Computed values

* bare monoclinic HfO2(-111), one impact of a neutral 25 eV H atom, incident along the normal, on a line that passes 0.80 Å from O 1.2 Å below the top and 1.59 Å from Hf 1.2 Å below the top, slab at 0 K, at the moment of the greatest force on the projectile: r²SCAN+rVV10 on r²SCAN geometries (remark: not checked against measurements; one trajectory, not a mean) E<sub>pot</sub> − E<sub>pot</sub>(slab at rest, projectile at ∞) 8.69 eV
* clean Si(100)-p(2×2) with buckled dimers, one impact of a neutral 75 eV Ar atom, incidence: normal, aim offset: 0.1 Å from the highest Si, impact parameters: 0.10 Å (Si, top) and 1.82 Å (Si, 1.4 Å below top), slab: 0 K, frame: max. force on projectile: PBEsol on r²SCAN geometries (remark: not checked against measurements; one trajectory, not a mean) E<sub>pot</sub> − E<sub>pot</sub>(slab at rest, projectile at ∞) 29.00 eV
* bare Pt(111), one impact of a neutral 14.3 eV Xe atom, incident at 45° from the normal, on a line that passes 1.17 Å from Pt at the top and 1.94 Å from Pt at the top, slab at 0 K, at the moment of the greatest force on the projectile: PBEsol on r²SCAN geometries (remark: not checked against measurements; one trajectory, not a mean) E<sub>pot</sub> − E<sub>pot</sub>(slab at rest, projectile at ∞) 5.29 eV
* uncovered W(100) substrate, one impact of a neutral 8 eV He atom, incident along the normal, on a line that passes 0.77 Å from W at the top and 1.23 Å from W 1.5 Å below the top, slab at 0 K, at the moment of the greatest force on the projectile: r²SCAN+rVV10 on r²SCAN geometries (remark: not checked against measurements; one trajectory, not a mean) E<sub>pot</sub> − E<sub>pot</sub>(slab at rest, projectile at ∞) 5.97 eV
* graphite(0001) surface, one impact of a neutral 36 eV Ar atom, incident along the normal, aimed at a point 0.1 Å from the middle of the widest gap between the top atoms, on a line that passes 1.32 Å from C at the top and 1.36 Å from C at the top, slab at 0 K, at the moment of the greatest force on the projectile: PBEsol on r²SCAN geometries (remark: not checked against measurements; one trajectory, not a mean) E<sub>pot</sub> − E<sub>pot</sub>(slab at rest, projectile at ∞) 18.65 eV